Crystal	Symmetry	Functional	Result
TlAgF5	Immm	r²SCAN	electron effective mass along c 1.1 mₑ; b-axis electron effective mass 2.5 mₑ; me*[100] 4.6 mₑ
monoclinic GaCrS3	C2/c	r²SCAN	electron eff. mass (4° off the (100) normal) 2.2 mₑ; b-axis electron effective mass 3.0 mₑ; electron effective mass in a direction tilted 4 degrees from the c axis 5.2 mₑ
monoclinic FeReF6	C2/m	r2SCAN+U	b-axis electron effective mass 7.2 mₑ; electron effective mass along a direction 2° from [100] 9.0 mₑ; electron effective mass along a direction 2° from the reciprocal axis c* 19 mₑ
trigonal InGaUCl6	P-31c	r2SCAN+U	me* (∥ ab) 47 mₑ; electron effective mass along c 25 mₑ